Computed values

a (111) superlattice of rock-salt MgO and BeO, 4 and 2 cation planes in turn, stress-free, space group P21/m | r²SCAN+rVV10 (remark: not checked against measurements) | average Mg bond length: 2.077 Å | length of the shortest bond to any magnesium atom: 2.016 Å | effective coordination number of Mg: 5.9 | Δr_max(Mg) from the ideal site: 0.50 Å | average Be bond length: 1.653 Å | length of the shortest bond to any beryllium atom: 1.557 Å